Simulation summary

| compound | symmetry | case | theory | remark | result |
|---|---|---|---|---|---|
| N at the (10-12)[1-210] symmetric tilt grain boundary in hcp Ru | - | one solute atom per 0.69 nm² | RPBE | only its sign in r2SCAN was checked against measurements | Rice-Wang change in the work of separation per solute atom (negative if embrittling) (solute at its most stable site on either fracture surface) -1.81 eV |
| single-layer NbOBr₂ with the NbOI₂-type structure | - | biaxially strained by +4%, initialized in a polar state and then relaxed | HSE06 on r²SCAN+rVV10 geometries | not checked against measurements | valence band maximum relative to the vacuum above (at X) -6.268 eV; conduction band minimum relative to the vacuum above (at Y) -4.221 eV |
| 4H-SiC | P63mc | S on C's site, 4H polytype, hexagonal (h) C site, neutral, 1e20 defects/cm³, 300 K, relaxation-time approximation | HSE06 (partly with r²SCAN force constants) + T-matrix and Boltzmann transport | the same calculation in r2SCAN missed its lab check; from a small supercell, whose images affect the defect strongly | phonon frequency (below which 50% of the heat is carried) 3.4 THz; phonon mean free path (below which 50% of the heat is carried) 1400 nm |
| gaseous LaH(OMe)2 | - | name: hydridodimethoxolanthanum | CCSD(T)//ωB97X-D3(BJ) | not checked against measurements | vertical ionization energy 8.17 eV; adiabatic ionization energy (the cation is rearranged) 6.90 eV; vertical electron affinity 0.48 eV; adiabatic electron affinity 0.55 eV; anion vertical detachment energy 0.66 eV |
| reaction Al(CH3)2(Cp)* → Al(CH3)(Cp)* + CH3* on Al-terminated γ-TiAl(110) | - | - | RPBE//rev-vdW-DF2 | the saddle has no imaginary mode on a rigid slab; the top lies below the separated reactants or products | energy of the transition state relative to the gas-phase reactant 0.11 eV |
| pair of neutral K and V atoms in vacuum | - | lowest-lying state found, measured from the free-atom dissociation limit | scalar-relativistic PBE0 | not checked against measurements | interaction energy (1.8 Å apart) 3.395 eV; interaction energy (2 Å apart) 1.741 eV; interaction energy (2.2 Å apart) 0.800 eV; interaction energy (2.4 Å apart) 0.159 eV; interaction energy (2.6 Å apart) -0.238 eV |
| freestanding (101)-oriented tetragonal ZrO₂ (P42/nmc) thin film with a thickness of 5 cation layers | - | indexed with a = 3.6 Å, b = 3.6 Å, c = 5.2 Å, coverage of 4 H₂O per 45 Å² on each surface | PBEsol on r²SCAN+rVV10 geometries | not checked against measurements | energy relative to the bulk monoclinic (P21/c) phase and free H2O at 0 K -17.1 meV per cation; energy of the crystal that it was cut from relative to the bulk monoclinic (P21/c) phase 78.7 meV per cation |
| amorphous In-Ga-Zn oxide (In:Ga:Zn = 1:3:6) | - | Zn atom (neighbours O at 1.88, 1.88 and 1.90 Å; nearest metal Zn at 2.80 Å; 1.69 Å from the defect) at an O vacancy holding one H (charge 0; as H on metal; the missing O was bonded to 1 Ga and 3 Zn; nearest metals Zn at 1.6 Å, Zn at 1.7 Å, Zn at 1.8 Å, Zn at 3.5 Å and Zn at 3.5 Å) | LAK on r²SCAN geometries | not checked against measurements; a learned potential made the glass; the isotropic part lacks core polarization; this form is never the stable one in HSE06 | isotropic ⁶⁷Zn hyperfine coupling -20.1 MHz; principal ⁶⁷Zn hyperfine value (smallest in size) -13.1 MHz; principal ⁶⁷Zn hyperfine value (middle in size) -22.3 MHz; principal ⁶⁷Zn hyperfine value (largest in size) -24.8 MHz |